* Sb impurity in Ag at 285 °C and +0.6 GPa: DFT (PBEsol) (remark: positive pressure is hydrostatic tension) binding energy of the solute–vacancy pair 0.219 eV, exchange barrier Eex 0.503 eV, Ω_rel of the solute 6.74 Å3
* Pb impurity in Ag at 250 °C and −0.5 GPa: LDA (remark: positive pressure is hydrostatic tension) binding energy of the solute–vacancy pair 0.439 eV, exchange barrier Eex 0.383 eV, effective attempt frequency 1.74 THz, log10 solute diff. coeff. (cm2/s) -17.30
* Tl in Cu at 425 °C and +1.4 GPa: LDA (remark: positive pressure is hydrostatic tension) binding energy of the solute–vacancy pair 0.466 eV, exchange barrier Eex 0.313 eV, activation energy for solute diffusion 1.67 eV, log10 solute diff. coeff. (cm2/s) -14.10
* Sn impurity in Cu at 360 °C and +0.6 GPa: DFT (PBEsol) (remark: positive pressure is hydrostatic tension) binding energy of the solute–vacancy pair 0.363 eV, Ω_rel of the solute 10.0 Å3, effective attempt frequency 3.15 THz
* Bi in Ag at 100 °C and −0.8 GPa: LDA (remark: positive pressure is hydrostatic tension) binding energy of the solute–vacancy pair 0.459 eV, exchange barrier Eex 0.413 eV, Ω_rel of the solute 12.0 Å3, log10 solute diff. coeff. (cm2/s) -23.12